First-principles data

Compound, Space group, System, Theory, Remark, Surface energy γ [J m⁻²]
Cs2AgF4, I4/mmm, "(001) surface, 14.4 Å film", r²SCAN+SOC, doubtful: it includes the strain energy of another functional's geometry, 0.1
Ta5Cu, C2/m, "(110) surface, 12.8 Å film", HSE12s, doubtful: it includes the strain energy of another functional's geometry, 2.9
Ag3Cu2, I4/mmm, "(110) surface, 7.9 Å film", MEAM (force field), -, 1.0
NaBi3O4Br2, Amm2, "(110) surface, 5.9 Å film", PET-OMat-S+D3(BJ) (machine-learned potential), -, 0.8